compound, space group, case, functional, remark, result
theta-Al₂O₃, -, "Va_O-Va_Al complex, in its lowest form at each charge", DD-r2SCAN, the supercell may bias an open shell's anisotropy; not checked against measurements, "slope of the defect formation energy versus biaxial strain in the (001) plane (tensile positive) for charge state 0 166 meV/%; ∂E_form/∂ε for [100] uniaxial loading with free lateral relaxation, tensile strain positive, charge 0 41 meV/%"
dissociation of Al(acac)Cl₂* into Al(acac)Cl* and Cl* on Al/Co-terminated CoAl(110), -, acac: acetylacetonate, rev-vdW-DF2, this method missed its lab check; the saddle has no imaginary mode on a rigid slab, E_a from the adsorbed reactant 0.30 eV; saddle-point energy with respect to the gaseous reactant -1.81 eV
amorphous InGaZnO₄ quenched at 3 K/ps, -, "Zn atom (neighbours O at 1.90, 1.90 and 2.02 Å; nearest metal Zn at 3.00 Å; 1.75 Å from the defect) at an O vacancy (charge +1; the missing O was bonded to 2 In, 1 Ga and 1 Zn; nearest metals Zn at 1.8 Å, In at 2.0 Å, Ga at 2.1 Å, In at 3.1 Å and Ga at 3.6 Å)", LAK on r2SCAN geometries, a learned potential made the glass; it may ionize in a larger cell; this form is never the stable one in HSE06, s-orbital spin population in the atom's PAW sphere 0.018 electrons; p-orbital spin population in the atom's PAW sphere 0.030 electrons; local d spin magnetization in the PAW sphere 0.023 electrons
OSG network (SiCOH) of composition Si₃₀C₁₀O₅₅H₃₀ with a third as many CH3 groups as silicon atoms, -, "reaction Si-CH3 + NH3 → Si-NH2 + CH4 of one molecule with one Si-CH3 bond, lowest found in a search over such bonds", r2SCAN on r2SCAN+rVV10 geometries, "barely checked against measurements; the glass is a bond-switching model; probably about 0.2 eV too low, to judge by coupled cluster on molecules", TS energy (relative to the isolated molecule and bare glass) 2.04 eV
H₃O⁺-assisted hydrolysis of In(OH)₂(H₂O)–AsH₂ (a cluster mimicking InAs) at the In–As bond in water, -, "3 further explicit waters, etchant at 1 mol/L, hydrolysis", LC-ωPBE-D3(BJ)/SMD//B3LYP-D4, "this method missed its lab check; the metal has fewer neighbors than in many solids, so may react far more easily than its film; the metal may hold too few waters; ωB97M-V's barriers on metals are below measured ones", ΔG‡ at 25 °C (maximum rise in G from the reactants or any prior minimum) 81.8 kJ/mol; log10 of the pseudo-first-order Eyring rate constant per bond in s⁻¹ at 25 °C and 1 mol/L etchant -1.5
"clean, distorted cubic TaN(100) surface", -, "surface Ta atom (bonded to 4 N, and to O of the adsorbate; level with the adsorbate-free surface's top heavy atom) beside reacted O3 (split into 3 × O (on Ta)), coverage 0.65 per nm²", RPBE ΔSCF on r2SCAN+rVV10 geometries, "its lab check passed, but had no case like this; the thin slab distorts; the surface is metastable, as it has a lower form; the slab is probably too thin, so it may be 0.4 eV off; its calibration, in a metal, may not carry over; other products may be lower", "Ta 4f7/2 binding energy (referenced to the Fermi level, calibrated to one measured line) 24.18 eV"
monoclinic ZrO₂, No. 14, "Ti_Zr, charge 0", DFT (r2SCAN), such values missed their lab check, "initial-state shift in O 1s core-electron binding energy (ΔCEBE) from its perfect-crystal value, for a single atom 4.4 Å from the defect center 0.09 eV; initial-state shift in O 1s core-electron binding energy (ΔCEBE) from its perfect-crystal value, for a single atom 5.4 Å from the defect center -0.08 eV"
polar Pca2₁ phase of ZrO₂ with 3.12 cat.% Ba and 6.25 cat.% Ta, -, "stress-free, one quasi-random Zr29Ta2BaO64 cell", hybrid DFT (HSE06), not checked against measurements, average high-frequency dielectric constant ε_∞ 4.70
Ti on an outer site of S in free-standing monolayer TiS3, -, -, r2SCAN+rVV10, depends on the cell's size; such values missed their lab check, charge-state transition level (0/-) referenced to the VBM 0.68 eV; charge-state transition level (0/-) under the CBM -0.16 eV; (0/-1) charge transition level relative to the vacuum level -4.91 eV
tetragonal P42/nmc Hf₀.₅Zr₀.₅O₂ with Ga substituting 12.5% of the cation sites and charge-compensating vacancies on 3.12% of the O sites, -, "clamped to the polar phase's (111) plane at -2% biaxial strain, in its own lowest orientation, one quasi-random Hf14Zr14Ga4O62 cell", r2SCAN+rVV10, "not checked against measurements; the tetragonal cell is distorted, and is tetragonal only on average", average high-frequency dielectric constant ε_∞ 4.78
t-phase (P42/nmc) ZrO₂ with Al and Ti dopants on 12.5% and 6.25% of the cation sites and compensating vacancies on 3.12% of the O sublattice, -, "stress-free, one quasi-random Zr26Al4Ti2O62 cell", DFT (r2SCAN), "not checked against measurements; the tetragonal cell is distorted, and is tetragonal only on average", average high-frequency dielectric constant ε_∞ 4.77
Cu occupying Si sites at the (211) twin boundary of C11b MoSi₂, -, one solute atom per 0.85 nm², DFT (r2SCAN), not checked against measurements, "ΔW_sep per solute atom (Rice-Wang), solute at the most stable site of either fracture surface, negative for embrittlement 0.30 eV; solute-induced change in work of separation, with the solute at its most stable site on either fracture surface 0.06 J m⁻²; FS segregation energy of the solute from a substitutional site in bulk MoSi₂, minimum-energy site on either fracture surface (negative = bound) -0.75 eV"
"I-adsorbed Pt(111) (θ = 3.7 I/nm², initially adsorbate-free surface)", -, "reaction 1/2 I2(g) → I(surface), 0.80 nm² cell", rev-vdW-DF2//r2SCAN+rVV10, r2SCAN+rVV10 missed its lab check; r2SCAN+rVV10's magnetism here may be an artefact, "cumulative average reaction energy up to this coverage, starting from zero -1.70 eV; mean energy change of the reaction on going from 1.2 nm⁻² to this coverage -1.63 eV"
gas-phase dissociative ionization e⁻ + AlMe2(dmae) → AlMe2⁺ + dmae + 2 e⁻, -, dmae: 2-dimethylaminoethoxo, PBE0-D3(BJ)//ωB97X-D3(BJ), not checked against measurements, thermochemical threshold E_th(0 K) 11.72 eV
Mo(110) with 0.9 O per nm² on its terrace, -, "etch step *MoO2 + *O → MoO3(g) (the Mo is an adatom, and takes O from the terrace), 1.12 nm² cell", rev-vdW-DF2//r2SCAN+rVV10, not checked against measurements; its electronic state is in doubt, "activation energy 1.02 eV; E_TS − E_intermediate for the reverse step 0.60 eV; effective barrier including desorption, defined as the largest rise from any state to a later state 6.92 eV"
"amorphous mixed oxide of indium, gallium and zinc in the atomic proportions 2:1:3", -, "O atom (bonded to 2 In and 2 Zn; 2.77 Å from the defect) at an O vacancy (charge 0; the missing O was bonded to 2 In and 1 Zn; nearest metals Zn at 1.7 Å, In at 1.9 Å, In at 2.1 Å, In at 3.3 Å and Zn at 3.5 Å)", DFT (r2SCAN), not checked against measurements; a learned potential made the glass; it may ionize in a larger cell; with the core hole its sign may differ, initial-state O 1s core-level binding energy shift relative to the O average in the defect-free film 0.03 eV; initial-state O 1s core-level binding energy shift relative to the same atom in the defect-free structure 0.19 eV
t-phase (P42/nmc) ZrO₂ with Al and Y dopants on 3.12% and 3.12% of the cation sites and compensating vacancies on 1.56% of the O sublattice, -, "stress-free, one quasi-random Zr30AlYO63 cell", DFT (PBEsol), the same calculation in r2SCAN+rVV10 missed its lab check, relative energy with respect to the ferroelectric Pca2_1 phase -6.1 meV per formula unit
substitutional N at the O site in a-InGaZnO with In:Ga:Zn = 2:3:1, -, "at an O site originally bonded to Ga at 1.88 Å, Ga at 2.02 Å, Zn at 2.12 Å, In at 2.22 Å, Fermi level at the conduction band minimum, against ½N2 and ½O2", HSE06 (relaxed in HSE06), "a learned potential made the glass; not checked against measurements, and a related check on crystals missed; one site in one model", formation energy in charge state +1 6.25 eV; formation energy in charge state 0 4.84 eV; formation energy in charge state -1 3.48 eV
"clean NiSi(010) (Pnma setting, b the shortest axis)", -, "surface Ni atom (bonded to 4 Si, and to Cl and W of the adsorbate; 0.4 Å above the adsorbate-free surface's top heavy atom) beside reacted WCl6 (split into Cl4W (on Ni and Si) and 2 × Cl (on Si)), coverage 0.89 per nm²", RPBE ΔSCF on r2SCAN+rVV10 geometries, "its lab check passed, but had no case like this; the thin slab distorts; the surface is metastable, as it has a lower form; other products may be lower", ΔBE(Ni 2p3/2) vs. the substrate peak -0.70 eV
the reaction Zn(Me-amd)* → Zn* + Me-amd* on Ni(111), -, "Me-amd: N,N'-dimethylacetamidinate", RPBE//rev-vdW-DF2, -, E_a from the adsorbed reactant 0.90 eV
amorphous In-Zn oxide (In:Zn = 5:1), -, "O atom (bonded to 4 In; 2.79 Å from the defect) at interstitial H (charge +1; as a hydroxyl; nearest metals In at 2.6 Å, In at 2.7 Å, In at 2.7 Å, In at 2.8 Å and In at 3.0 Å)", DFT (r2SCAN), such values missed their lab check; a learned potential made the glass, electric quadrupole coupling constant C_Q of the O-17 nucleus -1.27 MHz; η (EFG) 0.83
amorphous Si3N4 with 4.3 NH2 and 4.3 NH per nm², -, "reaction [C5H7O2]* + Ru(EtCp)2 → EtCp* + [C5H7O2]Ru(EtCp) (Ru(EtCp)2 = bis(ethylcyclopentadienyl)ruthenium) at a full inhibitor layer of acetylacetone (enol) (bound by Hacac + NH2* → C5H7O2* + NH3; 3.4 per nm²), 1.16 nm² cell, gas at 10 Pa", transition-state theory on rev-vdW-DF2//r2SCAN+rVV10, "not checked against measurements; from a constrained structure, not a true saddle; its edge-sharing tetrahedra may be unusually reactive; one patch of a glass that a learned potential made; the slab has a lower form; with estimated vibrations", log10 of the rate constant from the adsorbed state in s⁻¹ at 250 °C -59.8
gas-phase dissociative ionization e⁻ + SnMe3(OH) → SnMe2(OH)⁺ + CH3 + 2 e⁻, -, -, CCSD(T)//ωB97X-D3(BJ), not checked against measurements, thermochemical threshold E_th(0 K) 9.60 eV
"Ru(0001), with a full layer of H in fcc hollows", -, "C atom (in C6H16N, which has no bond to the surface; bonded to 2 H, N and C; one of 3 alike) of reacted NEt3 (turned into C6H16N (with H from the slab, with no bond to the surface)), coverage 0.99 per nm²", RPBE ΔSCF on r2SCAN+rVV10 geometries, "not checked against measurements; other products may be lower; the hole is probably overscreened in this small cell; a charge-transfer final state, so the main line may lie higher", "core-level C 1s binding-energy shift (relative to C bonded to 2 H, N and C in gaseous NEt3, after adding the adsorbate-free surface's work function) 1.52 eV"
amorphous In-Zn oxide (In:Zn = 1:1), -, "Zn atom (bonded to 5 O; to 4 O without the defect; 3.45 Å from the defect) at an O vacancy holding one H (charge -1; as H on metal; the missing O was bonded to 3 In and 1 Zn; nearest metals In at 1.7 Å, In at 2.3 Å, In at 2.5 Å, In at 2.5 Å and Zn at 3.5 Å)", DFT (r2SCAN), "not checked against measurements; a learned potential made the glass; it may ionize in a larger cell; metals trap two of the electrons, and in HSE06 such forms are almost never as stable as charge +1; without the cell's charged background, about 0.2 eV higher per unit of positive charge; with the core hole its sign may differ", initial-state Zn 1s core-level binding energy shift relative to the Zn average in the defect-free film -0.81 eV; initial-state Zn 1s core-level binding energy shift relative to the same atom in the defect-free structure -0.55 eV
"GaN(0001), with H on three in four of the top Ga atoms", -, surface Ga atom (bonded to H and 3 N; level with the surface's top heavy atom; one of 9 alike), HSE06 ΔSCF on r2SCAN+rVV10 geometries, "its lab check passed, but had no case like this; the slab has an unscreened polarization field; the slab's own field lowers the top's lines by roughly 0.2 eV against the substrate's", ΔBE(Ga 2p3/2) vs. the substrate peak -0.36 eV
AlN, -, "Ge_N, charge +1, spin 1, about Cs symmetry, nucleus: N with 4 Al at 1.86 to 1.90 Å, 3.05 Å from the atom with the most spin, mean of 2 alike", DD-PBE0 on HSE06 geometries, -, isotropic hyperfine parameter A_iso of ¹⁴N 8.28 MHz; dipolar hyperfine coupling T of ¹⁴N (A∥ = A_iso + 2T) 2.23 MHz; quadrupolar coupling constant C_Q for nitrogen-14 0.29 MHz; local spin population from Voronoi analysis 0.087 electrons
neutral Ca atom interacting with a neutral Br atom in vacuum, -, "lowest electronic state found, classical scattering by the repulsive part of the potential, by centre-of-mass energy", scalar-relativistic ωB97M-V, not checked against measurements, elastic momentum-transfer cross section Q_m at 100 eV 4.26 Å²; elastic momentum-transfer cross section Q_m at 300 eV 2.47 Å²; elastic momentum-transfer cross section Q_m at 1000 eV 1.19 Å²; elastic momentum-transfer cross section Q_m at 3000 eV 0.578 Å²
Si₃₂P₄O₇₄ model of phosphosilicate glass with one phosphorus atom per eight silicon atoms, -, "reaction Si-O + HF → Si-F + H-O of one molecule with one Si-O bond, at one 1.6 Å bond picked as typical, with the attacked Si bonded to 4 O, and the leaving O to 2 Si at an angle of 156° to the bond", r2SCAN+rVV10, this method missed its lab check on reaction energies; the glass is a bond-switching model, "reaction free energy ΔG (T = 25 °C, p = 1 bar for each gas) 0.56 eV; reaction free energy ΔG (T = 400 °C, p = 1 bar for each gas) 1.12 eV; reaction free energy ΔG (T = 900 °C, p = 1 bar for each gas) 1.83 eV"
the gas-phase reaction Ag(OEt) → Ag(OH) + C2H4, -, -, CCSD(T)//PBE0-D3(BJ), not checked against measurements, "reaction enthalpy change, ΔH_rxn (298 K) 52.1 kJ/mol"
Ir, No. 225, "free-standing 1.35 nm thick (100) film, 7 atomic layers, 300 K, current along [001]", PBEsol + non-self-consistent spin-orbit coupling on rescaled r2SCAN geometries, not checked against measurements, ballistic conductance per unit width 26.0 G₀/nm; area-normalized ballistic conductance 1.50 ×10¹⁵ S/m²; ballistic conductance per unit area normalised by its bulk value 0.771; fraction of bulk conductivity at the same constant scattering time 0.574
Ag 2-atom cluster supported on TiN(111) with a complete O layer occupying the next layer of N sites, -, lowest flat-lying form, r2SCAN+rVV10, an idealized termination, "shortest Ag-Ag internuclear distance in the cluster 2.65 Å; nearest-neighbour distance to surface O 2.33 Å; total Bader charge of the cluster 0.75 e; cluster net spin magnetic moment from Hirshfeld analysis 0.8 μ_B; cluster–support adhesion energy, E_adh (gas-phase cluster fixed in the adsorbed geometry as reference, positive for binding) 1.08 eV"